Q: What does HSE06 give for the V_O-Mg_Si associate in α-quartz O2Si (P3_221, trigonal) (q = -1, S = 1/2, approximately C1 symmetry)?
A: The total spin population on the Mg atoms is 0.08 electrons, the total spin population on the O atoms is 0.25 electrons and the total spin population on the Si atoms is 0.67 electrons.